Computed values

| Crystal | Symmetry | Case | Theory | Result |
|---|---|---|---|---|
| Ge2N2O (010) surface | Cmc21 | 5.8-Å-thick slab | MACE-MPA-0+D3(BJ) (machine-learned potential) | surface energy σ 1.64 J m⁻² |
| TaNi2 (110) surface | I4/mmm | 6.7-Å-thick slab | GGA-PBE | surface energy σ 2.10 J m⁻² |
| Hf2N2S | P63/mmc | (11-20) surface, 3.6 Å film | GGA-PBE | nearest-neighbor distance averaged over all atoms 2.129 angstrom; height difference between the highest and lowest nuclei in the film 2.862 angstrom; shortest interatomic distance 2.023 angstrom |
| MnP-type PdGe (010) surface | Pnma | 7.1-Å-thick slab | CHGNet 0.3.0 (machine-learned potential) | surface energy σ 0.61 J m⁻² |
| PdNiSi4 | R-3m | - | GGA-PBEsol | average DOS within approximately ±0.2 eV of the Fermi level 0.339 states/eV per atom |
| Ni2In-type Zr2Al (11-20) surface | - | 7.3-Å-thick slab | GGA-PBE | workfunction 3.76 eV |
| BiYO2Te | I4mm | - | HSE06@PBE | computed smallest valence-to-conduction band gap at the same k-point 2.359 eV |
| MgTa2O6 (001) surface | P42/mnm | 13.9-Å-thick slab | PET-MAD-S 1.6 (machine-learned potential) | surface energy σ 2.29 J m⁻² |